Computed values

We ran DFT-r2SCAN on monoclinic Cu2GeS3 (Cc) (+0.8% uniaxial strain along [001]) and found that its longest Cu–X distance (X = first-shell neighbor) is 2.305 Å and its average transverse strain is -0.229 %.